At the r2SCAN+rVV10//rev-vdW-DF2 level, cleavage of Al(CH₃)Cl* into AlCl* and CH₃* on γ-TiAl(110) terminated by Al (remark: the same calculation in rev-vdW-DF2 missed its lab check; the slab's lower magnetic state isn't used; the top lies below the separated reactants or products) shows an Ea from the adsorbed reactant of 0.40 eV.
At the optB88-vdW//rev-vdW-DF2 level, decomposition of adsorbed RhCl(CO)₂ to adsorbed RhCl(CO) and adsorbed CO on Rh(111) with 9.9 preadsorbed Si atoms per nm² (supercell area of 1.01 nm²) (remark: the same calculation in rev-vdW-DF2 missed its lab check on clean surfaces' barriers; a pose with a barely broken bond is lower; an adsorbed state may be short-lived; it may split as it lands) shows an Ea from the adsorbed reactant of 0.22 eV.
According to RPBE//rev-vdW-DF2, the reaction CHNH* → HCN* + H* on Co/Si-terminated CoSi(100) has an Ea from the adsorbed reactant of 1.70 eV.
At the RPBE//rev-vdW-DF2 level, the surface reaction Ta(NH₂)I₂(a) → Ta(NH₂)I(a) + I(a) on the N termination of ε-TaN(10-11) shows an Ea from the adsorbed reactant of 0.13 eV.
According to RPBE//rev-vdW-DF2, Ir(cyclo-C(CHCH₃)CHCHCHCH)(CO)₂* → Ir(CO)₂* + cyclo-C(CHCH₃)CHCHCHCH* on Ir(111) has an Ea from the adsorbed reactant of 0.69 eV.
According to RPBE//rev-vdW-DF2, the reaction Ru(acac)2(CO)* → Ru(acac)2* + CO* on Ru(10-15) (acac: acetylacetonate) has an Ea from the adsorbed reactant of 0.02 eV.
At the RPBE//rev-vdW-DF2 level, the surface reaction MoO₂(C₂H₅)Cl_ads → MoO₂Cl_ads + C₂H₅_ads over Mo(110) (remark: the barrier may be too low, as DFT didn't follow the whole path; an earlier saddle may be higher) shows an Ea from the adsorbed reactant of 0.38 eV.
At the optB88-vdW//rev-vdW-DF2 level, decomposition of surface-bound SiF₂I₂ to SiF₂I* and I* on Ru/Si-terminated CsCl-type RuSi (110) (remark: the same calculation in rev-vdW-DF2 missed its lab check; an adsorbed state has a lower form, perhaps behind a barrier; it probably has a faster way to split) shows an Ea from the adsorbed reactant of 0.17 eV.
According to RPBE//rev-vdW-DF2, the reaction tmm* → CH2CCH2* + CH2* on Cu(111) (tmm: trimethylenemethane) (remark: the saddle has no imaginary mode on a rigid slab) has an Ea from the adsorbed reactant of 2.14 eV.
According to RPBE//rev-vdW-DF2, SiI₃OCH₃* → CH₃O* + SiI₃* on Si-terminated NbSi₂(10-12) (remark: the path may rise further; a lower path, on which other bonds change too, may exist; only an estimate, as no saddle converged; further bonds break past the saddle; the reactant is unbound in this method, so this means little) has an Ea from the adsorbed reactant of 0.60 eV.
At the r2SCAN+rVV10//rev-vdW-DF2 level, H atom transfer from adsorbed AlH₂(CH₃) to the Al-terminated Al₃Ta(110) surface, leaving AlH(CH₃)* (remark: the same calculation in rev-vdW-DF2 missed its lab check; the top lies below the separated reactants or products) shows an Ea from the adsorbed reactant of 0.73 eV and a transition-state energy relative to the gas-phase reactant of -1.73 eV.
According to r2SCAN+rVV10//rev-vdW-DF2, the reaction WO2I* → WO2* + I* on Si-terminated tetragonal WSi2(112) (remark: the same calculation in rev-vdW-DF2 missed its lab check) has an Ea from the adsorbed reactant of 0.19 eV.
At the rev-vdW-DF2 level, the reaction Me-amd* → CH3NC(CH3)NCH2* + H* on Ni(111) (Me-amd: N,N'-dimethylacetamidinate) (remark: this method missed its lab check) shows an Ea from the adsorbed reactant of 0.55 eV.
According to optB88-vdW//rev-vdW-DF2, the reaction cyclo[CH2CH2CH2CHCHCH]* → chd* + H* on Si-terminated C54-TiSi2(111) (chd: 1,3-cyclohexadiene) (remark: the same calculation in rev-vdW-DF2 missed its lab check) has an Ea from the adsorbed reactant of 0.95 eV.
At the RPBE//rev-vdW-DF2 level, the decomposition of adsorbed MoF₃ to adsorbed MoF₂ and adsorbed F on the silicon-terminated (10-11) face of hexagonal MoSi₂ (remark: the surface itself rearranges; a bond is so stretched that an adsorbate may be little more than its pieces; the saddle has no imaginary mode on a rigid slab; the barrier may be too low, as DFT didn't follow the whole path; the barrier may be far too high, as the path may not begin at the reactant's lowest pose; the path may not begin at the reactant's pose) shows an Ea from the adsorbed reactant of 0.65 eV.
According to RPBE//rev-vdW-DF2, the reaction SiFI3* → SiI3* + F* on Si-terminated TaSi2(10-12) (remark: the path may rise further; only an estimate, as no saddle converged; further bonds break past the saddle; the reactant is unbound in this method, so this means little) has an Ea from the adsorbed reactant of 0.45 eV.
At the optB88-vdW//rev-vdW-DF2 level, the splitting of adsorbed CH into C and H adatoms on Al/Ni-terminated NiAl(110) (remark: the same calculation in rev-vdW-DF2 missed its lab check) shows an Ea from the adsorbed reactant of 1.20 eV.
At the rev-vdW-DF2 level, the reaction Mo(NH2)I3* → Mo(NH2)I2* + I* on Mo/N-terminated β-Mo2N(001) (remark: this method missed its lab check; the program warned about an electronic state; close to its periodic image, so may depend on the cell's size; further bonds break past the saddle) shows an Ea from the adsorbed reactant of 0.24 eV.
According to optB88-vdW//rev-vdW-DF2, the reaction Al(N(CH3)2)3Cl* → Al(N(CH3)2)3* + Cl* on Al-terminated θ-CuAl2(001) (remark: the same calculation in rev-vdW-DF2 missed its lab check) has an Ea from the adsorbed reactant of 0.95 eV.
According to optB88-vdW//rev-vdW-DF2, CH₃CHNCH₃* → CH₃CNCH₃* + H* on Ni/Si-terminated NiSi(111) (remark: the same calculation in rev-vdW-DF2 missed its lab check) has an Ea from the adsorbed reactant of 0.69 eV and a transition-state energy relative to the gas-phase reactant of -1.54 eV.
According to optB88-vdW//rev-vdW-DF2, iodine transfer from adsorbed Al(N(CH₃)₂)I to the Al-terminated Al₃Ti(110) surface leaving adsorbed Al(N(CH₃)₂) (remark: the same calculation in rev-vdW-DF2 missed its lab check) has an Ea from the adsorbed reactant of 1.01 eV.
According to r2SCAN+rVV10//rev-vdW-DF2, C₂H₆* dissociation to C₂H₅* + H* over Si-terminated TiSi(210) (lattice constants b < c < a) (remark: the same calculation in rev-vdW-DF2 missed its lab check) has an Ea from the adsorbed reactant of 1.17 eV and a transition-state energy relative to the gas-phase reactant of 0.76 eV.
At the RPBE//rev-vdW-DF2 level, the surface reaction Co(CH₂CHCH₂)(CO)_ads → Co(CH₂CHCH₂)_ads + CO_ads over Co(0001) shows an Ea from the adsorbed reactant of 0.12 eV.
According to rev-vdW-DF2, the reaction Co(CH2CHCH2)(CO)3* → Co(CO)3* + CH2CHCH2* on Si-terminated CoSi2(111) (remark: this method missed its lab check; an adsorbed state has a lower form, perhaps behind a barrier; DFT didn't follow the whole path) has an Ea from the adsorbed reactant of 0.87 eV.
At the rev-vdW-DF2 level, the reaction TiCpN* → Ti(Cp)* + N* on N/Ti-terminated TiN(100) (remark: this method missed its lab check) shows an Ea from the adsorbed reactant of 2.90 eV.
At the RPBE//rev-vdW-DF2 level, the reaction SiF2CH3* → CH3* + SiF2* on Si-terminated PtSi(011) (axes b < a < c) shows an Ea from the adsorbed reactant of 1.49 eV.
At the r2SCAN+rVV10//rev-vdW-DF2 level, H atom transfer from adsorbed RuH(PF₃)₄ to the Al-terminated RuAl(100) surface, leaving Ru(PF₃)₄* (remark: the same calculation in rev-vdW-DF2 missed its lab check; only an estimate, as no saddle converged) shows an Ea from the adsorbed reactant of 0.53 eV.
At the optB88-vdW//rev-vdW-DF2 level, the reaction Ni(tmeda)Cl2* → NiCl2* + tmeda* on Si-terminated NiSi2(111) (tmeda: tetramethylethylenediamine) (remark: the same calculation in rev-vdW-DF2 missed its lab check; the path may rise further; a lower path, on which other bonds change too, may exist; it probably has a faster way to split; only an estimate, as no saddle converged) shows an Ea from the adsorbed reactant of 0.73 eV and a transition-state energy relative to the gas-phase reactant of -1.02 eV.
At the optB88-vdW//rev-vdW-DF2 level, IrCl(CO)* → Ir(CO)* + Cl* on Al/Ir-terminated IrAl(110) (remark: the same calculation in rev-vdW-DF2 missed its lab check) shows an Ea from the adsorbed reactant of 0.50 eV.
According to optB88-vdW//rev-vdW-DF2, the reaction P2* → 2 P* on Al/Sc-terminated Al3Sc(111) (remark: the same calculation in rev-vdW-DF2 missed its lab check) has an Ea from the adsorbed reactant of 0.38 eV.